With r2SCAN meta-GGA, we obtain for Tl<sub>2</sub>HfO<sub>3</sub> in Cmcm a formation energy of -2.17 eV atom⁻¹.
Calculations on ordered Ba0.5Ca0.5O in R-3m with r2SCAN meta-GGA yield a formation energy of -2.89 eV atom⁻¹.
With r2SCAN meta-GGA, we obtain for Mn<sub>3</sub>Pd<sub>2</sub>Ge<sub>4</sub> in Pm a formation energy of -0.16 eV atom⁻¹.
Calculations on Pr<sub>7</sub>SBr<sub>12</sub> in R-3 with r²SCAN+rVV10 yield a formation energy of -2.02 eV atom⁻¹.
With r2SCAN meta-GGA, we obtain for Na in Im-3m a formation energy of 0.00 eV atom⁻¹.
Calculations on Li<sub>3</sub>Ti<sub>4</sub>Cl<sub>11</sub> in P3 with rev-vdW-DF2 yield a formation energy of -1.76 eV atom⁻¹.
Calculations on TlW<sub>2</sub>SbSe<sub>6</sub> in Pc with HSE06+D3 yield a formation energy of -0.46 eV atom⁻¹.
With DFT (PBEsol), we obtain for CaNiSi<sub>2</sub> in Cmcm a formation energy of -0.66 eV atom⁻¹.
Calculations on K<sub>2</sub>TaWO<sub>6</sub> in Fm-3m with r2SCAN meta-GGA yield a formation energy of -2.62 eV atom⁻¹.
With r²SCAN+rVV10, we obtain for YInS2 in C2/m a formation energy of -1.63 eV atom⁻¹.
Calculations on PtSb32O47 in P1 with r²SCANh yield a formation energy of -1.34 eV atom⁻¹.
With r2SCAN meta-GGA, we obtain for PaCo<sub>5</sub> in F-43m a formation energy of 0.00 eV atom⁻¹.